{"compound": "(111) surface of TiN with a full NH overlayer where the next nitrogen layer would lie", "system": "surface Ti atom (bonded to 2 N, and to 3 O of the adsorbate; 1.4 Å above the adsorbate-free surface's top heavy atom) beside reacted O3 (split into HO2 (with H from the slab, on Ti) and O (on Ti)), coverage 1.08 per nm²", "method": "r2SCAN on r2SCAN+rVV10 geometries", "remark": "an idealized termination; other products may be lower", "Bader charge of Ti (ground state) [e]": 2.09, "Bader charge of Ti (with the core hole, counting its charge) [e]": 1.84}